Simulation summary

[r2SCAN+U+rVV10] MnFeBr4 (P21212): largest atomic moment = 4.53 μB, magnetisation = 0.00 T, lead of parallel spins over the best other order = -32 meV per magnetic atom